Simulation summary

formula	space group	case	experiment	functional	remark	result
TiPdSi₂	P2₁/m	-	-	vdW-DF-cx	-	electronic density of states near the Fermi level (within about 0.2 eV) 0.328 states/eV per atom
L12 Pt₃Al	-	(1 1 1)-oriented surface, 4.5 Å thick layer	-	MEAM (force field)	-	surface energy 1.79 J/m^2
CoAs2	P21/c	-	-	PBEsol	-	minimum interatomic distance 2.293 Å
GdYSb₂	R-3m	-	-	PBE	-	lowest ω_opt(Γ) (< 0 if imaginary) 99.41 cm⁻¹
Fe₂Pt₈Co₅Ni	I-42m	-	-	EAM (force field)	-	isotropic shear modulus μ (Hill approximation) 63.00 GPa; isotropic Young's modulus in the Voigt–Reuss–Hill (VRH) scheme 172.6 GPa; Γ-point frequency of the computational cell's topmost phonon branch 259.7 cm⁻¹; energy relative to the composition-weighted average of FePt₄Ni₃ and FePt₄Co₃ in their P-4m2 forms -0.351 meV per atom; VRH Poisson's ratio 0.370; polycrystalline longitudinal elastic wave velocity v_l 4.312 km/s
Al₅PAs₄	R3m	In_Al defect (site 1 of 5), 1/15 substitution	-	r2SCAN	-	a-axis length 4.003 Å; lattice parameter c 49.05 Å; mean dopant–neighbour distance over the 4 closest atoms 2.600 Å; per-atom volume change ΔV/V_0 1.442 %
InGaSSe	P63mc	sheet, 2 layers	-	r²SCAN+D3(BJ)	-	cleavage energy E_cl 0.28 J/m^2
L1₁-ordered PtCu	-	(11-20)-oriented surface, 9.6 Å thick layer	-	r2SCAN	-	electronic density of states near the Fermi level (within about 0.2 eV) 0.518 states/eV per atom
WMoTe₄	Cm	nanosheet, 3-layer-thick film	-	r2SCAN	doubtful	electron affinity (EA) 3.88 eV
Si₂CGe	R3m	(11-20)-oriented surface, 8.5 Å thick layer	-	LDA	doubtful: it includes the strain energy of another functional's geometry	surface energy 0.62 J/m^2
TiTaMo₂	Imm2	(0 1 0)-oriented surface, 4.4 Å thick layer	-	PET-OMAD-S (machine-learned potential)	-	surface energy 2.61 J/m^2
HfTiSe₄	C2/m	nanosheet, 3-layer-thick film	-	r2SCAN	-	ionization potential 5.57 eV
FePS₃	-	nanosheet	-	PBEsol	-	a-axis length 5.696 Å; separation of the outermost nuclei along the surface normal 2.739 Å
rutile VO₂	P4₂/mnm	(1 0 0)-oriented surface, 6.8 Å thick layer	-	PBEsol	-	mean distance to the closest neighbouring atom 1.824 Å; film thickness measured between the outermost atomic centers 6.473 Å; minimum interatomic distance 1.773 Å
Ba₂CuO₃	Immm	(0 0 1)-oriented surface, 13.0 Å thick layer	-	PBEsol	-	surface energy 0.46 J/m^2
Ga₄As₃P	P-43m	Si_P defect, 1/4 substitution	-	PBE	-	a-axis length 5.693 Å; mean dopant–neighbour distance over the 4 closest atoms 2.412 Å; per-atom volume change ΔV/V_0 0.426 %
LuScSbBi	R3m	(11-20)-oriented surface, 4.3 Å thick layer	-	PBE	-	mean distance to the closest neighbouring atom 2.872 Å; film thickness measured between the outermost atomic centers 2.890 Å; minimum interatomic distance 2.828 Å
ScCu₂InO₄	P2/m	In_Cu⁰ defect (site 2 of 2), 32 atoms/cell	-	PBE+U	-	theoretical widest band gap in the vicinity of the Fermi level 0.776 eV; theoretical gap between the highest occupied and lowest unoccupied levels 0.776 eV
SnGeS2Se2	Pm	-	-	PET-OMat-S+D3(BJ) (machine-learned potential)	-	compression modulus 38 GPa
dhcp Au	-	-	-	rSCAN	-	electronic density of states near the Fermi level (within about 0.2 eV) 0.270 states/eV per atom; ⟨v_F⟩ 14.12 10⁵ m/s
Cs₂Au₂I₅Cl	I4mm	-	-	PBE	-	m_e* 0.25 m_e
HfZrH4	Imma	-	-	PBE	-	electronic density of states near the Fermi level (within about 0.4 eV) 0.233 states/eV per atom
Pt₂AuAg	C2/m	-	-	PBEsol	-	a-axis length 9.518 Å; b lattice parameter 2.787 Å; lattice parameter c 4.821 Å; mass density 18.31 g/cm3; mean distance to the closest neighbouring atom 2.783 Å; interaxial angle β in the conventional cell 99.76 degrees
SnCuO2	P4mm	sheet, 4 layers	-	PBE+D3	doubtful	vacuum work function 4.77 eV
Bi₄S₃Se₃	C2/m	nanosheet, 2-layer-thick film	-	PBE+D3(BJ)	-	ionization potential 5.78 eV
LiCu₃	I4/mmm	Li_Cu⁰ defect (site 1 of 2), 32 atoms/cell	-	PBEsol	doubtful	electronic density of states near the Fermi level (within about 0.4 eV) 0.312 states/eV per atom
anatase-type SnO2	I41/amd	(001) surface, 15.6 Å film	bulk SnO2 (rutile, P42/mnm): band gap 3.59 eV (direct forbidden)	PBE	-	theoretical band gap E_g 0.00 eV
PtCuAl₄	R-3m	(11-20)-oriented surface, 4.1 Å thick layer	-	PBEsol	-	vacuum work function 4.56 eV
YPtGa₃	I-4m2	Zn_Ga defect (5-fold site), 1/15 substitution	-	r2SCAN	-	electronic density of states near the Fermi level (within about 0.4 eV) 0.396 states/eV per atom
wurtzite SiC	-	(11-20)-oriented surface, H-capped slab of thickness 9.3 Å	-	PBEsol	doubtful: it includes the strain energy of another functional's geometry	surface formation energy with respect to the bulk and H₂ molecules -0.004 J/m^2
Si₂GeSn	P-4m2	As_Ge defect, 1/8 substitution	-	PBEsol	-	theoretical gap between the highest occupied and lowest unoccupied levels 0.000 eV
CdHgS2	P3m1	P substituting for S (next to 1 Cd and 3 Hg), 1 in 18	-	PBE	-	a-axis length 4.215 Å; lattice parameter c 6.900 Å; mean dopant–neighbour distance over the 4 closest atoms 2.493 Å; per-atom volume change ΔV/V_0 -0.126 %